{"compound": "gas-phase dissociative electron attachment e⁻ + SiMe3Br → SiMe3⁻ + Br", "method": "PBE0-D3(BJ)//ωB97X-D3(BJ)", "remark": "not checked against measurements", "0 K thermochemical threshold energy [eV]": 3.54}
{"compound": "HfO2:Gd,Ce (Pbcn, cation fractions 6.25% Gd and 3.12% Ce, compensating V_O on 1.56% of O sites)", "system": "zero external stress, random alloy modelled by one Hf29Gd2CeO63 SQS", "method": "PBEsol", "remark": "not checked against measurements; 4f levels left out", "theoretical energy gap (counting any defect levels) [eV]": 2.1}